cubic Mg9NiAu6 (Pm-3m), (110) surface plane by DFT (r2SCAN) (remark: on the Mg5NiAu2 side of (110), nearest to Ni) -> energy barrier for dissociating gaseous H2 on the surface (r²SCAN) 0.08 eV, r2SCAN transition-state energy for H2 dissociation 0.08 eV
trigonal Na2Sn3B3N3Se4 (P321) by hybrid DFT (HSE06) -> calculated electronic band gap 0.67 eV